Within optB88-vdW//r²SCAN+rVV10, Co(CO)3(NO) adsorbed on a full inhibitor layer of aniline (bound by aniline → C6H6N* + ½ H2; 5.4 per nm²) on Cu(111) (clean surface) (surface cell area 1.48 nm²) (remark: not checked against measurements) is found to have a non-dissociative adsorption energy (negative if bound) of -0.39 eV. Tris(tert-butoxy)(hydroxy)silane adsorbed on a full inhibitor layer of (dimethylamino)trimethylsilane (bound by SiMe3(NMe2) → SiC5H14N* + ½ H2; 2.0 per nm²) on bare W(110) (1.48 nm² cell) was studied in rev-vdW-DF2//r²SCAN+rVV10 (remark: not checked against measurements), where its non-dissociative adsorption energy (negative if bound) equals -0.78 eV. Mo(CO)6 adsorbed on a full inhibitor layer of hexanethiol (bound by HexSH → C6H13S* + ½ H2; 5.6 per nm²), less one molecule per cell, on pristine (100) surface of TiN (surface cell area 1.78 nm²) was studied in rev-vdW-DF2//r²SCAN+rVV10 (remark: not checked against measurements), where its non-dissociative adsorption energy (negative if bound) equals -0.43 eV. Within HSE06-D3(BJ)//r²SCAN+rVV10, tris(methylcyclopentadienyl)yttrium adsorbed on a full inhibitor layer of aniline (bound by aniline + OH* → C6H6N* + H2O; 4.2 per nm²) on a-HfO2 with a surface OH coverage of 6.7 per nm² (surface cell area 1.19 nm²) (remark: not checked against measurements; one patch of a glass that a learned potential made) is found to have a non-dissociative adsorption energy (negative if bound) of -0.91 eV. H2 adsorbed on a full inhibitor layer of CF3COOH (bound by CF3COOH + OH* → C2O2F3* + H2O; 3.4 per nm²) on a-SiO2 with a surface OH coverage of 4.1 per nm² (surface cell area 1.45 nm²) was studied in r²SCAN+rVV10 (remark: this method missed its lab check on layers' densities and losses; one patch of a glass that a learned potential made; the slab has a lower form), where its non-dissociative adsorption energy (negative if bound) equals -0.10 eV. Bis(ethylcyclopentadienyl)ruthenium adsorbed on a full inhibitor layer of pinacolborane (bound by HBpin → BC6H12O2* + ½ H2; 2.5 per nm²), less one molecule per cell, on Ru(0001) (clean surface) (surface cell area 1.57 nm²) was studied in rev-vdW-DF2//r²SCAN+rVV10 (remark: not checked against measurements), where its non-dissociative adsorption energy (negative if bound) equals -0.24 eV. Within r²SCAN+rVV10, bis(cyclopentadienyl)ruthenium adsorbed on pristine amorphous Al2O3 (surface cell area 1.11 nm²) (remark: includes a rearrangement of the surface; one patch of a glass that a learned potential made) is found to have a non-dissociative adsorption energy (negative if bound) of -1.21 eV.